First-principles data

Task: estimate the CHGNet 0.3.0 (machine-learned potential) result for ordered MgSe₀.₅S₀.₅ [P4/mmm].
Answer: energy of mixing from MgS and MgSe in the Fm-3m structure 10.40 meV/atom

Q: What does rSCAN give for Mg4Se3S [Pm-3m]?
A: The energy of mixing from MgS and MgSe in the Fm-3m structure is 16.03 meV/atom.